Calculated properties

Crystal	System	Method	Remark	Result
free-standing Hf<sub>0.5</sub>Zr<sub>0.5</sub>O<sub>2</sub> slab (parent phase: polar orthorhombic Pca21, orientation: (001), cation layers: 4)	spontaneous polarization along c, Hf/Zr/Hf/Zr plane sequence, top and bottom surfaces each with 2 H<sub>2</sub>O added per 26 Å²	one-shot HSE06 on r2SCAN+rVV10 orbitals and geometries	not checked against measurements	energy of the crystal that it was cut from relative to the bulk monoclinic (P21/c) phase 66.7 meV per cation
a free-standing (111) film of 5 cation layers cut from cubic (Fm-3m) ZrO2	with 1 HF taken up on each face per 45 Å² cell	r2SCAN+rVV10	not checked against measurements	energy of the crystal that it was cut from relative to the bulk monoclinic (P21/c) phase 138.1 meV per cation
free-standing HfO<sub>2</sub> slab (parent phase: polar orthorhombic Pca21, orientation: (111), cation layers: 10)	polar axis: c, adsorbates: none	r2SCAN+rVV10	not checked against measurements	energy of the crystal that it was cut from relative to the bulk monoclinic (P21/c) phase 44.8 meV per cation; vacuum level at the polarization's positive face minus that at its negative face -4.67 eV